{"formula": "SiO₂(101) surface (α-cristobalite) bearing 4.9 OH/nm² as single silanols", "case": "reaction O-MoCl4* + AlHMe2 → O-MoHCl3* + AlMe2Cl (ligand swap with a co-reactant; following O-H* + MoCl5 → O-MoCl4* + HCl; the grafted Mo is bonded to one O of the surface), lateral cell area of 1.63 nm²", "xc": "RPBE//r²SCAN+rVV10", "remark": "not checked against measurements", "adsorption energy before reaction (negative if bound) [eV]": -0.91, "energy of the separated products relative to the separated reactants [eV]": -0.94, "reaction energy ΔE, separated reactants → adsorbed products (before desorption) [eV]": -0.93, "ΔE_des of the gaseous product [eV]": -0.01}
{"formula": "OH/H-terminated Si(100)-(2×1), one OH and one H per dimer, with the OH groups all on one side of the row", "case": "etch step (*Si)2(*SiH)Si(OH) + H2O(g) → (*Si)(*SiH)Si(OH)2 + *SiH (H2O breaking the Si-Si back bond), A = 1.18 nm² per surface cell", "xc": "r²SCAN+rVV10", "remark": "not checked against measurements", "adsorption energy before reaction (negative if bound) [eV]": -0.70, "ΔE_rxn (separated reactants → product) [eV]": -0.61}
{"formula": "otherwise H-covered Ge(001)-2×1", "case": "reaction H2Se(g) → SeH* + H* (dissociative adsorption) at the two atoms of one dimer (bare Ge and bare Ge), 2.56 nm² cell", "xc": "HSE06-D3(BJ)//r²SCAN+rVV10", "remark": "not checked against measurements", "adsorption energy before reaction (negative if bound) [eV]": -0.82, "reaction energy ΔE, separated reactants → product [eV]": -2.15}
{"formula": "otherwise H-terminated Si(110)", "case": "reaction SiH3CH3(g) → SiH2CH3* + H* (dissociative adsorption; SiH2CH3 goes to the Ge atom and H to the Si atom) at two bonded surface atoms (bare Si and bare Ge), lateral cell area of 1.25 nm²", "xc": "rev-vdW-DF2//r²SCAN+rVV10", "remark": "not checked against measurements", "adsorption energy before reaction (negative if bound) [eV]": -0.47, "reaction energy ΔE, separated reactants → product [eV]": -1.82}
{"formula": "hydroxylated monoclinic HfO₂(1̄11) with 2.3×10¹⁴ cm⁻² terminal and 2.3×10¹⁴ cm⁻² bridging OH groups", "case": "reaction O-H* + Ru(EtCp)2 → O-Ru(EtCp)* + EtCpH (first ligand exchange), lateral cell area of 1.31 nm²", "xc": "RPBE//r²SCAN+rVV10", "remark": "not checked against measurements; the reference surface relaxed to a lower form", "adsorption energy before reaction (negative if bound) [eV]": 0.50, "energy of the separated products relative to the separated reactants [eV]": 2.05, "reaction energy ΔE, separated reactants → separated products, at the most favorable site found [eV]": 1.57, "reaction energy ΔE, separated reactants → adsorbed products (before desorption) [eV]": 2.64, "ΔE_des of the gaseous product [eV]": -0.59}
{"formula": "adsorbate-free amorphous InGaZnO₄", "case": "reaction NH3 → NH2* + H* (dissociative adsorption), lateral cell size 1.16 nm²", "xc": "rev-vdW-DF2//r²SCAN+rVV10", "remark": "not checked against measurements; one patch of a glass that a learned potential made", "reactant adsorption energy (negative if bound) [eV]": -1.51, "product energy relative to the isolated reactants [eV]": -1.23, "reaction energy (from the separated reactants to the product, at the best site found) [eV]": -1.47}
{"formula": "H-covered 3C-SiC(001)-2×1", "case": "reaction CH3(g) + H* → CH4(g) (abstraction by a radical) at a surface Si atom, lateral cell area of 1.52 nm²", "xc": "r²SCAN+rVV10", "remark": "not checked against measurements", "adsorption energy before reaction (negative if bound) [eV]": -0.14, "energy of the separated products relative to the separated reactants [eV]": -0.95, "reaction energy ΔE, separated reactants → adsorbed products (before desorption) [eV]": -1.04, "ΔE_des of the gaseous product [eV]": 0.09}
{"formula": "uncovered (0001) surface of beta-phase Si₃N₄", "case": "etch step CH2F2(g) → CH2F (on 1 N) + F (on 1 Si) (CH2F2 breaking its C-F bond), 1.50 nm² slab model", "xc": "HSE06-D3(BJ)//r²SCAN+rVV10", "remark": "not checked against measurements; the surface is metastable, as it has a lower form", "reactant adsorption energy (negative if bound) [eV]": -1.01, "ΔE (separated reactants → product) [eV]": -3.34}
{"formula": "clean silicon (001) 2×1 surface with one gallium atom in the nearest like top-layer site not bonded to the site", "case": "reaction BH3(g) → BH2* + H* (dissociative adsorption) at the two atoms of one dimer (bare Si and bare Si), lateral cell area of 2.36 nm²", "xc": "HSE06-D3(BJ)//r²SCAN+rVV10", "remark": "not checked against measurements", "adsorption energy before reaction (negative if bound) [eV]": -2.16, "reaction energy ΔE, separated reactants → product [eV]": -2.10}
{"formula": "bare W(110) surface", "case": "reaction Hf(NMe2)4 → Hf(NMe2)3* + NMe2* (dissociative adsorption), lateral cell area of 1.13 nm²", "xc": "rev-vdW-DF2//r²SCAN+rVV10", "remark": "not checked against measurements", "adsorption energy before reaction (negative if bound) [eV]": -3.41, "reaction energy ΔE, separated reactants → product [eV]": -3.01, "E(product, best site found) − E(separated reactants) [eV]": -3.64}